{"compound": "PbSb2Te4", "system": "isolated sheet", "method": "HSE", "computed smallest direct gap [eV]": 1.340}
{"compound": "HfSSe", "space_group": "P3m1, No. 156", "system": "-2.4% equibiaxial strain in (0001)", "method": "WC", "remark": "doubtful: the gap is so narrow that the bands may be crossed or inverted", "computed smallest direct gap [eV]": 1.151}
{"compound": "GeSi2N4", "space_group": "Pm, No. 6", "system": "under 4.5 GPa pressure", "method": "HSE06@PBE", "computed smallest direct gap [eV]": 5.589}
{"compound": "In2TeSe", "space_group": "Cm, No. 8", "method": "optB88-vdW", "remark": "doubtful: the gap is so narrow that the bands may be crossed or inverted", "computed smallest direct gap [eV]": 0.115}
{"compound": "beta-silicon nitride", "method": "PBE+D3", "computed smallest direct gap [eV]": 4.525, "measured": "Si3N4 (c (cubic), Fd-3m): band gap 4.8 eV"}
{"compound": "PbSrHf2O6", "space_group": "P4/mmm, No. 123", "method": "HSE06@PBE", "computed smallest direct gap [eV]": 4.685}
{"compound": "ScSbTe2Se", "system": "isolated sheet", "method": "GGA-PBEsol", "computed smallest direct gap [eV]": 1.158}
{"compound": "MgAlSe2I", "space_group": "P2/m, No. 10", "system": "under +3.6% shear between [001] and [010]", "method": "PBE0@PBE", "computed smallest direct gap [eV]": 2.938}